First-principles data

TiNbRu2Co2 [Imm2] (+2.25% biaxial strain in the (010) plane) was studied in GGA-PBEsol, where its electronic density of states near the Fermi level (within about 0.2 eV) equals 1.261 states/eV per atom, its E(ε) − E(0) equals 16.48 meV atom⁻¹ and its average in-plane normal stress (+ tensile, − compressive) equals 8.419 GPa.

Within LDA+SOC, IrRh7 [Fm-3m] is found to have an electronic density of states near the Fermi level (within about 0.2 eV) of 1.280 states/eV per atom.

Within r2SCAN meta-GGA, WAs [Pnma] is found to have an electronic density of states near the Fermi level (within about 0.2 eV) of 0.412 states/eV per atom.

FeCo$_4$Si [#12] (at the lattice parameters of FeCo$_4$Ga) was studied in GGA-PBEsol, where its electronic density of states near the Fermi level (within about 0.2 eV) equals 0.898 states/eV per atom, its spin polarisation of the electronic states near the Fermi level equals -50.68 % and its maximum spin magnetic moment on a single atom equals 2.632 μ_B.

Within GGA-PBEsol, K$_2$MgCoH$_6$ [#164] (at p = 7.5 GPa) is found to have an electronic density of states near the Fermi level (within about 0.2 eV) of 0.277 states/eV per atom.

Within DFT-LDA, Ti$_3$Co$_2$Cu [#123] (shear strain of +0.75% between the [001] and [100] directions) is found to have an electronic density of states near the Fermi level (within about 0.2 eV) of 1.218 states/eV per atom.

Within GGA-PBEsol, Zr$_6$GaN [#148] (at the lattice parameters of Ti$_6$GaN) is found to have an electronic density of states near the Fermi level (within about 0.2 eV) of 0.780 states/eV per atom.

Within r2SCAN+rVV10, Mn6RuPd [Pm-3] (remark: not the ground state; doubtful) is found to have an electronic density of states near the Fermi level (within about 0.2 eV) of 0.967 states/eV per atom, a spin polarisation of the electronic states near the Fermi level of -19.96 % and a maximum spin magnetic moment on a single atom of 3.715 μ_B.

anti-CdCl2-type Y$_2$C ((10$\bar{1}$0) plane strained biaxially by -1.5%) was studied in WC, where its electronic density of states near the Fermi level (within about 0.2 eV) equals 0.939 states/eV per atom and its ⟨v$_F$⟩ equals 2.157 10⁵ m/s.

Pd$_4$Mn$_5$ [#71] was studied in r2SCAN meta-GGA (remark: not the ground state; doubtful: it relaxed to a cell whose proportions differ from the given one's by over 8%), where its electronic density of states near the Fermi level (within about 0.2 eV) equals 0.473 states/eV per atom, its spin polarisation of the electronic states near the Fermi level equals -46.02 %, its shear modulus (VRH average) equals 33.75 GPa, its modulus of elasticity (Hill average) equals 92.39 GPa, its maximum spin magnetic moment on a single atom equals 4.157 μ_B and its isotropic Poisson ratio (VRH) equals 0.368.

Ti$_2$NbWC$_3$ [#8] (under biaxial strain of +2.4% in the (001) plane, other dimensions fixed) was studied in GGA-PBEsol (remark: doubtful: the average over energy may be far from the value at the Fermi level itself, and can even change the other way), where its electronic density of states near the Fermi level (within about 0.2 eV) equals 0.417 states/eV per atom.

CoSc2O [R-3m] (-3% uniaxial strain along [0001], other dimensions held) was studied in DFT-LDA, where its electronic density of states near the Fermi level (within about 0.2 eV) equals 0.659 states/eV per atom and its ⟨v$_F$⟩ equals 3.314 10⁵ m/s.

Within r2SCAN-L, W$_4$Mo$_3$ [#166] ((0001) plane strained biaxially by +2.4%) is found to have an electronic density of states near the Fermi level (within about 0.2 eV) of 0.492 states/eV per atom.

Within DFT-LDA, YCo$_3$Ni$_2$ [#191] (120° magnetic order) is found to have an electronic density of states near the Fermi level (within about 0.2 eV) of 1.717 states/eV per atom, a maximum spin magnetic moment on a single atom of 0.013 μ_B and an energy relative to the state initialized with parallel spins of 80.81 meV per Co atom.

Lu$_5$CSe$_4$ [#79] (at the lattice parameters of La$_5$CSe$_4$) was studied in GGA-PBEsol, where its electronic density of states near the Fermi level (within about 0.2 eV) equals 0.621 states/eV per atom, its elastic stiffness constant C$_{11}$ equals 18.04 GPa, its elastic stiffness constant C$_{12}$ equals 2.22 GPa, its elastic stiffness constant C$_{13}$ equals 4.78 GPa, its elastic stiffness constant C$_{33}$ equals 0.71 GPa and its elastic stiffness constant C$_{44}$ equals 20.80 GPa.

CuAu$_5$ [#12] was studied in DFT-LDA, where its electronic density of states near the Fermi level (within about 0.2 eV) equals 0.279 states/eV per atom.

Within MS-PBEl, PtNi$_2$Si [#119] is found to have an electronic density of states near the Fermi level (within about 0.2 eV) of 0.691 states/eV per atom and a ⟨v$_F$⟩ of 3.603 10⁵ m/s.

PbSnZnSe$_3$ [#107] was studied in GGA-PBEsol, where its electronic density of states near the Fermi level (within about 0.2 eV) equals 0.141 states/eV per atom.

CoPdSn$_2$ [#164] was studied in r2SCAN meta-GGA, where its electronic density of states near the Fermi level (within about 0.2 eV) equals 0.537 states/eV per atom and its ⟨v$_F$⟩ equals 6.683 10⁵ m/s.

Within r2SCAN+SOC, Ni$_3$Au$_2$CuSn$_2$ [#6] (+1.2% axial strain in the [100] direction) is found to have an electronic density of states near the Fermi level (within about 0.2 eV) of 0.535 states/eV per atom.

Sn4Se5 [I4/m] was studied in HSE06 hybrid DFT, where its electronic density of states near the Fermi level (within about 0.2 eV) equals 0.390 states/eV per atom.

Within TM, La$_2$GaAl$_2$Sb [#187] is found to have an electronic density of states near the Fermi level (within about 0.2 eV) of 0.233 states/eV per atom.

As measured, unstrained MnPd (CuAuI type, P4/mmm) has an ordered moment of 4.4 μB (for Mn, 298 K, neutron diffraction). Within EV93, MnPd [#123] ((001) plane strained biaxially by +1%) (remark: not the ground state) is found to have an electronic density of states near the Fermi level (within about 0.2 eV) of 0.386 states/eV per atom, a ⟨v$_F$⟩ of 6.482 10⁵ m/s, a spin polarisation of the electronic states near the Fermi level of -34.59 % and a maximum spin magnetic moment on a single atom of 3.963 μ_B.

MgZrNi$_4$ [#216] was studied in GGA-PBEsol, where its electronic density of states near the Fermi level (within about 0.2 eV) equals 0.599 states/eV per atom, its shear modulus (VRH average) equals 79.87 GPa, its modulus of elasticity (Hill average) equals 207.1 GPa, its elastic stiffness constant C$_{11}$ equals 249.3 GPa, its elastic stiffness constant C$_{12}$ equals 129.4 GPa and its elastic stiffness constant C$_{44}$ equals 96.79 GPa.

PtV$_2$S$_6$ [#12] was studied in r2SCAN meta-GGA, where its electronic density of states near the Fermi level (within about 0.2 eV) equals 0.168 states/eV per atom.

Within r2SCAN meta-GGA, NiZn [Pm-3m] (on the lattice of NiNb) is found to have an electronic density of states near the Fermi level (within about 0.2 eV) of 0.435 states/eV per atom, a ⟨v$_F$⟩ of 6.006 10⁵ m/s, a spin polarisation of the electronic states near the Fermi level of 9.65 % and a maximum spin magnetic moment on a single atom of 0.291 μ_B.

Ca$_4$Pd$_3$Zn [#25] was studied in r2SCAN meta-GGA, where its electronic density of states near the Fermi level (within about 0.2 eV) equals 0.450 states/eV per atom.

Within GGA-PBEsol, Mn$_6$Ga$_2$C [#225] is found to have an electronic density of states near the Fermi level (within about 0.2 eV) of 0.674 states/eV per atom, a spin polarisation of the electronic states near the Fermi level of 7.94 % and a maximum spin magnetic moment on a single atom of 1.864 μ_B.

Within r2SCAN meta-GGA, Y$_2$Pd$_3$ZnSi$_4$ [#115] ((001) plane strained biaxially by +2%) is found to have an electronic density of states near the Fermi level (within about 0.2 eV) of 0.281 states/eV per atom, an E(ε) − E(0) of 5.121 meV atom⁻¹ and an average in-plane normal stress (+ tensile, − compressive) of 2.596 GPa.

Within v2-sregTM, Cs2RhCl2Br4 [I4/mmm, no. 139] is found to have an electronic density of states near the Fermi level (within about 0.2 eV) of 0.870 states/eV per atom, a spin polarisation of the electronic states near the Fermi level of -68.98 % and a maximum spin magnetic moment on a single atom of 0.456 μ_B.

Within r2SCAN meta-GGA, Ru$_2$HfVN$_4$ [#160] (at the lattice parameters of Al$_2$HfVN$_4$) is found to have an electronic density of states near the Fermi level (within about 0.2 eV) of 0.383 states/eV per atom.

TiTaCr2C4 [R-3m] (on the lattice of ZrTaCr2C4) was studied in GGA-PBEsol (remark: doubtful), where its electronic density of states near the Fermi level (within about 0.2 eV) equals 0.645 states/eV per atom and its maximum spin magnetic moment on a single atom equals 1.769 μ_B.